First-principles data

| compound | space group | case | theory | remark | surface energy per unit area [J/m^2] |
|---|---|---|---|---|---|
| Ag2HgSnTe3S | Cm | (11-1) slab | r²SCAN | - | 0.28 |
| La6Co2Ag | Immm | (110) surface, no spin | r²SCAN | - | 0.67 |
| ordered V3Ge0.5Si0.5 | Pm-3 | (100) slab | r²SCAN | - | 2.52 |
| MgSiF6 (magnesium hexafluorosilicate) | R-3 | (01-12) slab | r²SCAN+rVV10 | - | 0.63 |
| YZrCo6 | R3m | (0001) slab | r²SCAN | - | 1.41 |
| NaPb2Se3 | Immm | (010) slab | r²SCAN+rVV10 | - | 0.39 |
| WAlSi | P3_212 | (11-22) slab | LDA | - | 2.58 |
| Li2Sr2Nb3O10 | I4/mmm | (102) surface | r²SCAN+rVV10 | - | 1.30 |
| Cd5ZnO6 | C2/m | (11-1) slab | r²SCAN | - | 1.06 |
| Pt5Zn6 | Immm | (001) surface | r²SCAN | - | 1.17 |
| SrAuO2 | C2/m | (021) surface | r²SCAN | - | 0.79 |
| GdMg2Ir | Cmcm | (010) slab | r²SCAN | - | 0.86 |
| SrAg2GeSe4 | I222 | (001) slab | r²SCAN+rVV10 | - | 0.48 |
| Sc2C (discandium carbide) | P-3m1 | (01-13) slab | r²SCAN+rVV10 | - | 1.43 |
| YMnIr | Imma | (011) slab | r²SCAN | - | 1.79 |
| Ni2Si3 | P6_3/mmc | (10-10) slab, treated as non-magnetic | r²SCAN | - | 1.60 |
| YCu2P2 | P-3m1 | (10-12) surface | r²SCAN | - | 0.87 |
| Sr7Bi3O2 | I4/mmm | (110) slab | r²SCAN+rVV10 | - | 0.60 |
| wurtzite magnesium sulfide | - | (21-30) slab | r²SCAN+rVV10 | - | 0.76 |
| PbOsO3 | Fd-3m | (100) surface | r²SCAN+rVV10 | - | 1.39 |
| YAlTeO6 | P312 | (10-11) slab | r²SCAN | may be polar | 1.53 |
| Ti2Sn | P-62m | (11-21) slab | r²SCAN | - | 1.35 |
| MgPdZn | Cmcm | (010) slab | r²SCAN | - | 1.10 |
| Zn2GeSe4 | I-42m | (102) surface | r²SCAN | - | 0.46 |